Computed values

In6PAs4Sb (P3m1, no. 156), neutral point defect V_In (site 2 of 6), calculated in a cell of 36 atoms by GGA-PBEsol (remark: doubtful: the moment doesn't fit the electron count, so bands are partly filled on this k-mesh) → M_tot per cell 0.758 μB, maximum spin magnetic moment on a single atom 0.137 μB
PdNi2Si2 (P4/mbm, no. 127) by GGA-PBEsol → mean density of states in a window of roughly ±0.4 eV centred on EF 0.179 states/eV per atom